Within DFT-r2SCAN, the (010) surface plane of GaAl7N8 in Cm, #8 is found to have an E_surf of 3.30 J/m2.
Within DFT-HSE06, pyrochlore bismuth tin oxide is found to have a computed direct band gap of 4.22 eV, a computed fundamental gap including spin–orbit effects of 3.38 eV, a crystallographic density D_x of 8.56 g cm⁻³ and an energy above the convex hull of competing phases of 30 meV per atom. Measurements on Bi2Sn2O7 (phase not stated) find an optical gap of 2.79 eV (powder, direct-transition Tauc plot, UV-vis diffuse reflectance).
Bi24Nb2O41 in P222 was studied in a learned potential, harmonic, on a structure that the potential relaxed and DFT didn't, where its lowest zone-center optical phonon frequency (MLIP, imaginary shown as negative) equals 20 cm⁻¹, its highest Γ-point phonon frequency without LO-TO splitting (machine-learning potential) equals 813 cm⁻¹, its lowest phonon frequency at cell-doubling wavevectors from a machine-learning potential (negative if imaginary) equals -19 cm⁻¹, its frequency of the most unstable phonon mode with a machine-learned interatomic potential (negative, or 0 if all modes are stable) equals -19 cm⁻¹ and its phonon ω_max (MLIP) equals 813 cm⁻¹.
Within r²SCAN+rVV10, CsDyBeTe3 in Cmcm is found to have a formation enthalpy of -1.24 eV atom⁻¹.
Within DFT-r2SCAN, TcSb2 in Pnnm is found to have a shear modulus of 68 GPa and an E-modulus of 171 GPa.
Within DFT-HSE06, Sn2Sb2Se5 in P-3m1, #164 is found to have a computed direct band gap of 0.65 eV, a crystallographic density D_x of 5.68 g cm⁻³ and an energy above the convex hull of competing phases of 42 meV per atom.
Within HSE06 with spin-orbit coupling where it matters, at 300 K, AgAl3As2Te2 in P-4m2 is found to have a HSE06 hole DOS mass of 1.07 m0.
Within DFT-r2SCAN, Sr4Ta2O9 in P-3c1 is found to have a maximum directional lattice thermal conductivity at room temperature from the Boltzmann transport equation with r2SCAN of 2.05 W/mK.
LaMoO3 in Pnma, #62 was studied in Boltzmann equation in r²SCAN+U (remark: without scattering by spins), where its ratio of κ_ph along the most conductive direction to that along the least conductive (300 K, Boltzmann equation, r²SCAN+U) equals 1.08, its smallest principal value of the lattice thermal conductivity tensor at room temperature from the Boltzmann transport equation with r²SCAN+U equals 5.01 W/mK and its Tr(κ_ph)/3 at room temperature from the phonon Boltzmann equation at the r2SCAN+U level equals 5.23 W/mK.
Within r²SCAN+rVV10, Pb3SnTe4 in Cmmm, #65 (temperature: 300) is found to have a maximum directional lattice thermal conductivity at room temperature from the Boltzmann transport equation with r2SCAN of 1.12 W/mK, a Tr(κ_L)/3 of the isotopically pure material at room temperature (BTE, r2SCAN functional) of 1.05 W/mK, a four-phonon scattering rate of heat-carrying phonons normalized to their total rate at room temperature (Boltzmann equation, r2SCAN functional) of 21.4 %, a thermal-conductivity-weighted median phonon mean free path at room temperature from r2SCAN BTE calculations of 3.1 nm, an aa component of the lattice thermal conductivity tensor at room temperature (BTE with r2SCAN force constants) of 1.00 W/mK and a b-axis lattice thermal conductivity at room temperature from the Boltzmann transport equation with r2SCAN of 1.04 W/mK.
Within DFT-r2SCAN, the (100) surface of NaHg7 in Fm-3m is found to have an E_surf of 0.28 J/m2.
Within DFT-r2SCAN, strontium chromate(VI) in I4_1/a, #88 is found to have a maximum directional lattice thermal conductivity at room temperature from the Boltzmann transport equation with r2SCAN of 2.92 W/mK.
Within DFT-r2SCAN, the (101) surface plane of titanium diantimonide in I4/mcm, #140 is found to have an E_vac − E_F of 4.31 eV.
Within DFT-r2SCAN, Ba3CuZn3 in Imm2, #44 is found to have a shear modulus of 6 GPa and an E-modulus of 16 GPa.
Within HSE06 with spin-orbit coupling, chalcopyrite BeSiAs2 in I-42d, #122 is found to have a computed band gap E_g of 1.54 eV.
Within DFT-r2SCAN, Lu6UO12 in R-3, #148 is found to have a maximum directional lattice thermal conductivity at room temperature from the Boltzmann transport equation with r2SCAN of 6.28 W/mK.